Simulation summary

one-shot HSE06 on r2SCAN+rVV10 orbitals and geometries run on freestanding HfO2 membrane with (100) faces and 6 cation layers, derived from the polar oIII polymorph (Pca2_1), polarization along c, NH3 adsorbed on both sides, 2 per side per 25 Å² surface cell (remark: this method missed its lab check; it may have no barrier to the lower form; sensitive to the arrangement of H; only metastable; the k-mesh can miss a band edge) finished: average bulk-referenced IP of the two surfaces = 5.48 eV
r2SCAN+rVV10 run on a free-standing (101) film of 5 cation layers cut from tetragonal (P42/nmc) ZrO2, indexed on a 3.6 × 3.6 × 5.2 Å cell, with 4 × (O replaced by 2 F) on each face per 45 Å² cell (remark: not checked against measurements; it may have no barrier to the lower form; only metastable; the k-mesh can miss a band edge) finished: IP (average of both sides) = 8.25 eV, electron affinity χ (two-surface average) = 3.96 eV, calculated bandgap energy (counting any surface states) = 4.30 eV
one-shot HSE06 on r2SCAN+rVV10 orbitals and geometries run on slab model of the tetragonal Hf0.5Zr0.5O2 (101) surface (P42/nmc, free-standing, 5 cation layers), hkl relative to a 3.6 Å × 3.6 Å × 5.2 Å cell, alternating Hf and Zr cation planes, each surface covered with 1 H2O per 45 Å² cell (remark: not checked against measurements; sensitive to the arrangement of H; the k-mesh can miss a band edge) finished: ionisation energy on the higher-vacuum-level side = 7.71 eV, ionization potential (IP) at the face with the lower vacuum level = 7.67 eV, electron affinity referenced to the higher of the slab's two vacuum levels = 1.81 eV, electron affinity (EA) on the lower-vacuum-level side = 1.77 eV, calculated bandgap energy (counting any surface states) = 5.90 eV